When CsBiS2 (space group R-3m) is calculated with r2SCAN+rVV10, the calculated minimum direct energy gap is 1.97 eV and the calculated band gap including spin-orbit coupling is 1.09 eV. Measurements on CsBiS2 (β, CsSbS2 type, P21/c) find a band gap of 1.43 eV.
We ran r2SCAN on CaSi2B2O8 (space group P-1) and found that its me* (DOS) is 0.98 m_e, its NC (300 K) is 2.4e+19 cm⁻³, its energy distance from the lowest conduction band to the next is 0.95 eV, its effective mass of a hole (m*h) is 2.7 m_e, its effective hole mass for density of states calculations is 4.6 m_e and its NV (300 K) is 2.5e+20 cm⁻³.
We ran r2SCAN+rVV10 on C12H14Cl2N2 (space group Pnnm) and found that its magnitude of CQ(Cl) is 2.84 MHz and its highest ν_NQR(Cl) is 1.44 MHz.
When Rb3Tl3SrBr8 (space group R-3m) is calculated with r2SCAN+rVV10, the ΔHf is -1.6 eV atom⁻¹.
We ran r2SCAN on La7Ir3 (space group P6_3mc) and found that its unscreened plasma frequency is 1.95 eV, its RMS Fermi velocity is 2.10 ×10⁵ m/s, its ρ0 × λ is 29.1 ×10⁻¹⁶ Ω m², its smallest principal plasma frequency is 1.73 eV, its maximum plasma frequency is 2.33 eV and its ρλ product along the best axis is 21.0 ×10⁻¹⁶ Ω m².
We ran r2SCAN+rVV10 on C16H10Br12 (space group P-1) and found that its closest C–H contact distance is 1.08 Å, its minimum C–C interatomic distance is 1.34 Å and its closest C–Br contact distance is 1.86 Å.
When Ag6ThBr12 (space group R-3) is calculated with r2SCAN+rVV10, the total DOS at the Fermi energy calculated with SOC is 0.29 per eV per atom.
We ran r2SCAN with spin–orbit coupling on RbLiPbF6 (space group P-31c) and found that its VB spin splitting is 0.00 meV, its linear spin-splitting coefficient for holes is 0.00 eV Å, its CB spin splitting is 0.00 meV and its spin-splitting parameter α of the conduction band is 0.00 eV Å.